Calculated properties

Q: What does DD-RSH-CAM give for VCoSi (F-43m) (+0.8% biaxial strain in the (001) plane)?
A: The calculated smallest direct gap is 1.502 eV.

Task: estimate the GW (G0W0 from HSE06) result for 4H-germanium.
Answer: calculated smallest direct gap 0.789 eV

Q: What does DFT-LDA give for MoPt3Al2 (P4/mmm)?
A: The calculated band gap is 0.00 eV.

Task: estimate the PET-OMat-S (machine-learned potential) result for Sc2AsSe (P6_3/mmc, #194).
Answer: shear modulus (Hill average) 50.54 GPa, Young's modulus (Hill average) 125.1 GPa, elastic constant C11 133.1 GPa, elastic constant C12 46.02 GPa, elastic constant C13 52.62 GPa and elastic constant C33 146.6 GPa

Q: What does DFT (PBEsol) give for sodium bismuth tetrafluoride (P4/mmm, #123)?
A: The shear modulus (Hill average) is 27.27 GPa, the Young's modulus (Hill average) is 71.52 GPa, the elastic constant C11 is 134.9 GPa, the elastic constant C12 is 55.16 GPa and the elastic constant C13 is 29.36 GPa.

Task: estimate the HSE06 hybrid DFT result for WZr3C4 (Amm2, #38) (remark: without LO-TO splitting).
Answer: highest zone-center phonon 753 cm⁻¹

Task: estimate the r2SCAN meta-GGA result for ZnAl2B6 (P6/mmm) (on the lattice of MgAl2B6).
Answer: resistivity from phonons at 300 K (in the basal plane) 5.105 μΩ cm, resistivity from phonons at 300 K (along c) 2.808 μΩ cm, electron-phonon coupling constant λ 0.316 and electrons' mean free path at 300 K 35.31 nm

Q: What does r2SCAN meta-GGA give for CaCd2Ga2N4 (Cm)?
A: The density is 6.150 g/cm³, the mean distance to the nearest neighbour is 2.072 Å, the lattice constant a is 11.94 Å, the lattice constant b is 3.335 Å, the lattice constant c is 8.316 Å and the β of the conventional cell is 131.3 °.

Task: estimate the r²SCAN+rVV10 result for Sr3CoO6 (C2/m, #12) (on the lattice of Ba3CoO6).
Answer: density of states within about 0.2 eV of the Fermi level 0.490 states/eV per atom, spin polarisation near the Fermi level -99.77 % and largest spin moment on one atom 1.720 μB

Task: estimate the r²SCAN+D4+SOC result for CsCdInBr2Cl4 (C2, #5) (remark: doubtful: it includes the strain energy of another functional's geometry).
Answer: formation energy -1.59 eV per atom

Task: estimate the r2SCAN meta-GGA result for CdBe3S3Se (Pmm2) (remark: without LO-TO splitting).
Answer: highest zone-center phonon 613 cm⁻¹

Task: estimate the optB88-vdW result for TiNbGe (Pmmn, #59) (remark: doubtful: it includes the strain energy of another functional's geometry).
Answer: formation energy -0.41 eV per atom

Q: What does DFT (PBEsol) give for ScRhAu4 (C2/m, #12)?
A: The volume is 16.6 Å³ per atom.

Q: What does PET-OMat-S (machine-learned potential) give for BaMg2PAs (P3m1, #156)?
A: The mean lattice thermal conductivity at 300 K is 4.103 W/(m K), the lattice thermal conductivity across the c axis at 300 K is 4.514 W/(m K), the lattice thermal conductivity along the c axis at 300 K is 3.282 W/(m K) and the mean lattice thermal conductivity at 300 K with a single isotope of each element is 4.153 W/(m K).

Q: What does r2SCAN meta-GGA give for γ'-molybdenum monocarbide (remark: without LO-TO splitting)?
A: The highest zone-center phonon is 699 cm⁻¹.

Task: estimate the r2SCAN meta-GGA result for beta-dimagnesium diphosphate.
Answer: calculated smallest direct gap 6.633 eV

Task: estimate the HSE06 hybrid DFT result for Cd3Cu (Pmm2, #25).
Answer: formation energy 0.02 eV per atom

Q: What does DFT (PBEsol) give for PdCu7 (Fm-3m, #225)?
A: The volume is 11.8 Å³ per atom.

Task: estimate the HSE06 hybrid DFT result for NaZn2AlSe3S (Cm, #8).
Answer: formation energy -1.02 eV per atom

Task: estimate the HSE06 hybrid DFT result for Li2In2S3Se (C2, #5) (remark: without LO-TO splitting).
Answer: highest zone-center phonon 361 cm⁻¹

Task: estimate the HSE03 result for BaMgAu2 (R-3m).
Answer: lowest optical phonon at the zone centre (negative if imaginary) 64.17 cm⁻¹

Task: estimate the AM05 result for TaCu5Al4 (P4/mmm, #123).
Answer: formation energy -0.16 eV per atom

Task: estimate the HSE06 hybrid DFT result for Be3Cd3Se2Te4 (P3m1, #156).
Answer: volume 26.6 Å³ per atom

Task: estimate the DFT (PBEsol) result for CaInN (P4/nmm).
Answer: volume 17.9 Å³ per atom

Task: estimate the DFT (PBEsol) result for Sr4Ta2O9 (P6_3/m, #176).
Answer: formation energy -3.08 eV per atom

Task: estimate the HSEsol result for Ta4SnC2P (P-6m2, #187).
Answer: calculated band gap 0.00 eV

Q: What does HSE06 hybrid DFT give for CdZn4Se5 (R3m, #160) (-2.25% biaxial strain in the (0001) plane)?
A: The volume is 23.5 Å³ per atom.

Task: estimate the MACE-MPA-0 (machine-learned potential) result for Er2PdAg (P4/mmm, #123).
Answer: lowest optical phonon at the zone centre (negative if imaginary) 61.19 cm⁻¹

Q: What does DFT (PBEsol) give for TaNi2In (Fm-3m, #225)?
A: The formation energy is -0.20 eV per atom.

Q: What does DFT (PBEsol) give for La2CuC (Immm, #71)?
A: The lowest optical phonon at the zone centre (negative if imaginary) is 62.19 cm⁻¹, the electron-phonon coupling constant λ is 0.573 and the electrons' mean free path at 300 K is 3.836 nm.

Q: What does PET-OMat-S (machine-learned potential) give for RbLiZnS2 (C2/c, #15)?
A: The formation energy is -1.11 eV per atom.

Q: What does HSEsol give for Ga3Al2AsSb4 (Imm2) (-1.5% uniaxial strain along [010])?
A: The calculated band gap is 0.91 eV.